First-principles data

diamond cubic Si, nickel at a substitutional site, total spin moment of 1 μB in the -1 charge state and 2 μB in the -2 charge state by HISS (remark: the spin is unsure; such values missed their lab check) => vertical emission energy if radiative (electron capture at charge -1) 0.15 eV, vertical photoionization energy (electron release from charge -2) 0.42 eV, vertical emission energy if radiative (hole capture at charge -2) 1.01 eV, vertical photoionization energy (hole release from charge -1) 1.27 eV
H-transfer step from adsorbed CH3CHCHCH2 to the Ru(10-11) surface, CH3CHCHCH2* → CH2CHCHCH2* + H* by r2SCAN+rVV10//rev-vdW-DF2 (remark: the same calculation in rev-vdW-DF2 missed its lab check) => activation barrier from the adsorbed reactant 0.28 eV